DFT results

compound & space group & case & functional & remark & result \\
\hline
4H-SiC & P63mc & Ge on Si's site next to S on C's site, on the hexagonal site of C and the hexagonal site of Si, net spin 1 μB at charge +1 and 0 μB at charge 0 & HISS + one-dimensional multiphonon theory with HSE06 coupling & the pair isn't bound at some charges; from an extrapolated curve; near or past the s-wave limit, so it only shows fast capture; such values missed their lab check badly, and real capture can be far faster & direct multiphonon capture cross-section at 300 K (electron capture at charge +1) 2.8e-13 cm² \\
gallium nitride GaN & - & germanium–nitrogen complex (Ge_{Ga}–N_{i}), total magnetization (μB): 2 for q = +2, 1 for q = +1 & HSE06 + one-dimensional multiphonon theory & the pair isn't bound at some charges; the carrier changes its orbital on the way; from an extrapolated curve; other routes probably dominate; such values missed their lab check badly, and real capture can be far faster & direct multiphonon capture cross-section at 300 K (electron capture at charge +2) 1.1e-18 cm²; direct multiphonon capture cross-section at 150 K (electron capture at charge +2) 3.8e-19 cm²; direct multiphonon capture cross-section at 450 K (electron capture at charge +2) 3.7e-18 cm²; direct multiphonon capture coefficient at 300 K (electron capture at charge +2) 2.8e-11 cm³/s; activation energy of the capture cross-section near 300 K (electron capture at charge +2) 0.07 eV \\